Computed values

[PBEsol] SiO₂(101) (α-cristobalite) terminated by 2.4 OH and 2.4 trimethylsilyloxy groups per nm², band of the antisymmetric deformation of CH3 bonded to Si (6 modes per cell) at the reacting site after the step O-H* + HfCl4 → O-HfCl3* + HCl, in-plane cell area of 1.6 nm² (remark: such values missed their lab check in r2SCAN+rVV10; one of several forms of this termination; the product may have lower forms): intensity-weighted mean harmonic frequency = 1375 cm⁻¹